formula	space group	system	functional	remark	result
NiC2N2SeS	Cm	-	rev-vdW-DF2	-	incompressibility 27 GPa
Cd2HgTe3	P-4m2	neutral vacant Cd site (site 2 of 3), 24-site supercell	r²SCAN	-	average outward displacement of the defect's nearest neighbors -0.250 angstrom; maximum displacement of a host atom from its unrelaxed position 0.262 angstrom
CoAg(10-10) slab	P-3m1	film thickness 4.7 Å	PBEsol	doubtful: this method may have relaxed the cell to another structure than the given one	total magnetic moment per atom 0.87 μB/atom
Sb2CrS6	C2/m	sheet, 2L	r²SCAN+rVV10	-	density of states N(E) averaged over approximately EF ± 0.2 eV 0.338 states/eV per atom; spin polarization P close to the Fermi level -26.38 %; maximum spin magnetic moment on a single atom 2.748 μ_B
Sr4Ti2MoRuO12	I4/mmm	-	HSE12s	-	calculated band gap Eg 1.42 eV
Ti4Nb3Pt2	P-3m1	neutral vacant Ti site (next to 4 Nb, 4 Pt and 6 Ti), 36-site supercell	r²SCAN	-	density of states N(E) averaged over approximately EF ± 0.4 eV 0.814 states/eV per atom
Ag5Se4(101) slab	I4/m	film thickness 11.8 Å	BEEF-vdW	doubtful: it includes the strain energy of another functional's geometry	surface formation energy 0.10 J m-2
TaCo2Al5(100) slab	I4/mmm	film thickness 5.8 Å	r²SCAN	-	surface formation energy 2.19 J m-2
TiIrNi2Ge2	P4mm	-	PBEsol	-	density of states N(E) averaged over approximately EF ± 0.4 eV 0.929 states/eV per atom
orthorhombic ZnSiN2	-	substitutional B impurity at the Zn site, substituted fraction x = 1/8	HSE06	-	cell parameter a 5.209 angstrom; b lattice parameter 6.157 angstrom; cell length c 4.963 angstrom; ⟨d⟩ from the doped site to its 4 NNs 1.669 angstrom; per-atom volume change ΔV/V0 -3.383 %
LiCaGaF6	P312	neutral vacant F site, 27-site supercell	vdW-DF-cx	-	calculated widest DOS gap near the Fermi level EF 3.917 eV; calculated gap between the highest occupied and lowest unoccupied levels 0.830 eV
AgInGeO4(100) slab	I-4	film thickness 5.4 Å	LDA	doubtful: it includes the strain energy of another functional's geometry	surface formation energy 0.90 J m-2
BaAg3Sn(100) slab	I4mm	film thickness 7.4 Å	r²SCAN+rVV10+SOC	doubtful: it includes the strain energy of another functional's geometry	surface formation energy 0.89 J m-2
NaBC(11-20) slab	P6_3/mmc	film thickness 5.6 Å	r²SCAN	-	conduction band minimum below the vacuum level 1.76 eV
Au4Cu(100) slab	I4/m	film thickness 9.6 Å	PBEsol	-	average distance from each atom to its closest neighbor 2.704 angstrom; distance between the top and bottom atomic planes of the slab 8.748 angstrom; shortest interatomic contact 2.652 angstrom
TiNb(110) slab	Pm-3m	film thickness 18.2 Å	r²SCAN	-	workfunction 4.56 eV
Pb2SnSTe2	P3m1	-	PBEsol	-	G_VRH 27.97 GPa; Hill Young's modulus EH 70.54 GPa; c11 83.84 GPa; c12 26.96 GPa; c13 37.91 GPa
Ni6TiSi3Ge	Amm2	-	HSEsol	-	density of states N(E) averaged over approximately EF ± 0.4 eV 0.355 states/eV per atom; energy of mixing ΔE_mix (reference states: Ni6TiGe4 and Ni6TiSi4, both in space group P-6m2) -4.440 meV atom⁻¹
LaYAgAl(110) slab	P4mm	film thickness 5.0 Å	SevenNet-0 (machine-learned potential)	-	surface formation energy 0.61 J m-2
Ga5AlN3Sb3	Cm	-	BEEF-vdW	-	calculated gap between the highest occupied and lowest unoccupied levels 0.000 eV
ordered RaI0.5Br3.5	P1	-	PET-MAD-S 1.6 (machine-learned potential)	-	θD from elastic constants 116.6 K
In2GaAlSe6	C2/c	-	PBEsol	-	V/N 25.7 Å³/atom
HfBi2Sb	Cmc2_1	-	PET-OMat-S (machine-learned potential)	-	G_VRH 28.43 GPa; Hill Young's modulus EH 74.94 GPa; Γ-point frequency of the computational cell's topmost phonon branch 136.1 cm-1; energy of mixing ΔE_mix (reference states: HfBi3 and HfSb3, both in space group Cmcm) 0.628 meV atom⁻¹; Voigt-Reuss-Hill Poisson ratio ν_VRH 0.318; longitudinal sound velocity vl (polycrystalline) 3.118 km/s
Ti3Pd5	P4/mmm	substitutional Cd impurity at the Pd site (next to 5 Pd and 5 Ti), dopant: Cd, 5%	mTASK	-	density of states N(E) averaged over approximately EF ± 0.4 eV 0.583 states/eV per atom